DFT-LDA predicts that Be_{Co} in tetragonal ZrCo₂Si₂ (I4/mmm, No. 139) (1 out of 10) has a near-Fermi-level density of states (DOS, window half-width ≈ 0.4 eV) of 0.587 states/eV per atom.
DFT (PBEsol) gives monoclinic GaIrCa₂O₆ (C2/m, No. 12) a near-Fermi-level density of states (DOS, window half-width ≈ 0.4 eV) of 0.487 states/eV per atom, a near-EF spin polarization of -24.00 % and a largest on-site spin moment of 0.867 Bohr magnetons.
HSE06 hybrid DFT gives rhombohedral CoRh₃La₈ (R3̄m, No. 166) a near-Fermi-level density of states (DOS, window half-width ≈ 0.4 eV) of 0.790 states/eV per atom.
r2SCAN+SOC gives Zn substituting for Cu in Heusler HfCu2Al (Fm-3m) (1 in 16) a near-Fermi-level density of states (DOS, window half-width ≈ 0.4 eV) of 0.295 states/eV per atom.
DFT (PBEsol) gives Sb_{Ge} in tetragonal In₄La₃Ge (I4/mcm, No. 140) (1 out of 4) a near-Fermi-level density of states (DOS, window half-width ≈ 0.4 eV) of 0.630 states/eV per atom.
r2SCAN+SOC gives Se_{S} (site 1 of 4) in trigonal NbZrHf₂S₈ (P3̄m1, No. 164) (1 out of 24) a near-Fermi-level density of states (DOS, window half-width ≈ 0.4 eV) of 0.217 states/eV per atom.
DFT (PBEsol) gives As substituting for Al in purple plague (AuAl2) (Fm-3m) (1 in 16) a near-Fermi-level density of states (DOS, window half-width ≈ 0.4 eV) of 0.286 states/eV per atom.
HISS gives Va_{Al}⁰ (next to 4 Al, 6 Co and 4 Cu) in tetragonal Al₂CuCo₃ (P4mm, No. 99) (periodic cell with 24 atoms) (remark: doubtful: the run may have ended in a false, metastable or unconverged electronic or spin state) a near-Fermi-level density of states (DOS, window half-width ≈ 0.4 eV) of 0.254 states/eV per atom, a near-EF spin polarization of -13.65 % and a net magnetic moment of the simulation cell (spin only) of 19.79 Bohr magnetons.
r2SCAN meta-GGA predicts that Va_{Pd}⁰ (site 1 of 2) in orthorhombic InPd₃Nb₁₂ (Pmmm, No. 47) (periodic cell with 32 atoms) has a near-Fermi-level density of states (DOS, window half-width ≈ 0.4 eV) of 1.039 states/eV per atom.
r2SCAN meta-GGA gives rhombohedral Rh₃IrCa₂ (R3̄m, No. 166) a near-Fermi-level density of states (DOS, window half-width ≈ 0.4 eV) of 0.954 states/eV per atom.
r2SCAN+SOC predicts that rhombohedral SnRh₃Sr₂ (R3̄m, No. 166) has a near-Fermi-level density of states (DOS, window half-width ≈ 0.4 eV) of 0.591 states/eV per atom.
r2SCAN+SOC predicts that cubic BiZr₆Sb (Pm3̄, No. 200) has a near-Fermi-level density of states (DOS, window half-width ≈ 0.4 eV) of 1.243 states/eV per atom.